According to r²SCAN, Sc6CuAuIn4 (I4/mmm, no. 139) (biaxially strained by -3% in the (001) plane) has a density of states within about 0.4 eV of the Fermi energy of 0.799 states/eV per atom and a mean biaxial stress (tension positive) of -2.075 GPa.